Calculated properties

hybrid DFT (HSE06) run on K2CdSnS4 (C2), neutral K interstitial, 32-atom cell, from the pure elements finished: formation energy = 0.31 eV
r2SCAN+D3(BJ) run on TiPt4Se10 (P-3m1), neutral Se-on-Pt antisite (site 2 of 2), 45-atom cell, from the pure elements finished: formation energy = 1.97 eV
AM05 run on Ga2In3P2Sb3 (No. 8), neutral Ga antisite on the P site (Ga_P) (next to 4 In), 30-atom cell, from the pure elements (remark: doubtful: it includes the strain energy of another functional's geometry) finished: formation energy = 1.58 eV
DFT (PBEsol) run on Ga2In6Se7Te, neutral Ga antisite on the Se site (Ga_Se) (site 4 of 7) in a sheet, 32-atom cell, from the pure elements finished: formation energy = 3.00 eV
hybrid DFT (HSE06) run on Ag2MoBr6, neutral Ag vacancy in a sheet, 36-atom cell, from the pure elements (remark: doubtful: it includes the strain energy of another functional's geometry) finished: formation energy = 1.29 eV
rVV10 run on S7Ta2TeW2 (No. 1), neutral S monovacancy (V_S) (site 2 of 7), 24-atom cell, from the pure elements (remark: doubtful: it relaxed to a cell whose proportions differ from the given one's by over 8%) finished: formation energy = 3.45 eV
AM05 run on Co4NiSi9W (No. 160), neutral Si monovacancy (V_Si) (site 2 of 9), 45-atom cell, from the pure elements (remark: doubtful: it includes the strain energy of another functional's geometry) finished: formation energy = 2.80 eV
DFT (PBEsol) run on CdZr (No. 129), neutral Cd monovacancy (V_Cd), 36-atom cell, Cd-rich finished: formation energy = 1.40 eV
DFT-LDA run on Cu3Si (tricopper silicide) (No. 59), neutral Cu monovacancy (V_Cu) (site 2 of 2), 32-atom cell, Si-rich (remark: doubtful: it includes the strain energy of another functional's geometry) finished: formation energy = 1.06 eV
SCAN+rVV10 run on Cd5MgS2Te4 (No. 8), neutral Mg self-interstitial (Mg_i), 24-atom cell, from the pure elements (remark: doubtful: it includes the strain energy of another functional's geometry) finished: formation energy = 0.56 eV
DFT (PBEsol) run on GeNi5Si (No. 123), neutral Ni monovacancy (V_Ni) (11-fold site), 28-atom cell, from the pure elements finished: formation energy = 1.37 eV
DFT (r2SCAN) run on Pd14TiZr (No. 123), neutral Pd monovacancy (V_Pd) (site 4 of 5), 32-atom cell, from the pure elements finished: formation energy = 1.44 eV
hybrid DFT (HSE06) run on Ca3InRh8 (No. 8), neutral Ca monovacancy (V_Ca) (next to 3 Ca, 1 In and 12 Rh), 36-atom cell, from the pure elements (remark: doubtful: it includes the strain energy of another functional's geometry) finished: formation energy = 2.78 eV
DFT (r2SCAN) run on AsGa2Sb (No. 1), neutral Sb monovacancy (V_Sb) (site 4 of 4), 48-atom cell, from the pure elements (remark: doubtful) finished: formation energy = 2.70 eV
r2SCAN+D3(BJ) run on As2Te5 (C2/m), neutral Te interstitial, 35-atom cell, Te-rich (remark: doubtful: it includes the strain energy of another functional's geometry) finished: formation energy = 1.26 eV
DFT (r2SCAN) run on Ca3In3Zn8 (No. 12), neutral In monovacancy (V_In) (12-fold site), 28-atom cell, from the pure elements (remark: doubtful) finished: formation energy = 1.40 eV